When monoclinic MgCu2SiSSe3 in Cm, #8 ((001)-plane biaxial strain: +1.6%, cell clamped out of plane) is calculated with WC, the hole effective mass (harmonic mean over directions) is 0.437 m_e. We ran DFT-PBEsol on PbCd4Se2Te3 in I-4m2 and found that its hole effective mass (harmonic mean over directions) is 0.916 m_e. When monoclinic ordered Sn1.5Si1.5N4 in Pm, #6 is calculated with DFT-PBEsol (remark: doubtful), the hole effective mass (harmonic mean over directions) is 2.103 m_e. We ran GLLB-SC on tetragonal NaCu2VS4 in P-42m, #111 (remark: doubtful) and found that its hole effective mass (harmonic mean over directions) is 0.809 m_e. When monoclinic C18H8N4O2 in C2/m, #12 (external pressure of 0.5 GPa) is calculated with r²SCAN+D3(BJ), the hole effective mass (harmonic mean over directions) is 1.853 m_e. We ran LMBJ on rhombohedral CaZnCdSeO6 in R3, #146 and found that its hole effective mass (harmonic mean over directions) is 5.321 m_e. We ran DFT-PBEsol on tetragonal Cs2AuH5 in I4mm, #107 (under biaxial strain of -1% in the (001) plane) and found that its hole effective mass (harmonic mean over directions) is 1.194 m_e, its energy difference ΔE with respect to the unstrained lattice is 0.337 meV atom⁻¹ and its average in-plane normal stress (+ tensile, − compressive) is -0.175 GPa. When rhombohedral HgCd3TeSe3 in R3m, #160 is calculated with DFT-r2SCAN, the hole effective mass (harmonic mean over directions) is 0.140 m_e.